Simulation summary

amorphous InGaZnO4 (cooled at 3 K/ps), O atom (bonded to 3 In; 3.73 Å from the defect) at interstitial H (charge -1; as H on metal; nearest metals In at 1.8 Å, Zn at 1.9 Å, Zn at 2.1 Å, Zn at 2.3 Å and In at 3.2 Å); r²SCAN (remark: such values missed their lab check; a learned potential made the glass; usually not the lowest form at this charge; includes a lasting rearrangement of the glass; the sign means little, as η is near 1); ¹⁷O quadrupole coupling C_Q (eQV_zz/h) 1.70 MHz; asymmetry parameter η of the electric field gradient tensor 0.99